First-principles data

Within r²SCAN+U, KFeSi₂O₆ (space group P1) is found to have a calculated E_gap of 3.80 eV. Within r²SCAN+rVV10, Ba₅In₂Sb (space group I4/mcm) is found to have a calculated E_gap of 0.00 eV. Be₅(BF₄)₂F₈ (space group C2) was studied in DFT-r2SCAN, where its calculated E_gap equals 8.71 eV. Within DFT-PBE, NbW₂Ni₃B₃ (space group Amm2) is found to have a calculated E_gap of 0.00 eV.